H-covered Ge(100)-p(2×1) with all dimers doubly occupied (one H per dimer Ge), N atom (in F2N; bonded to 2 F, and to Ge of the surface) of reacted NF3 (split into F2N (on Ge) and F (on Ge)), adsorbate coverage of 0.78 per nm²
functional: r2SCAN+rVV10
remark: other products may be lower
N–F bond length: 1.43 Å
length of the N-Ge bond to the substrate: 1.98 Å
height relative to the topmost heavy atom of the surface before adsorption: 2.0 Å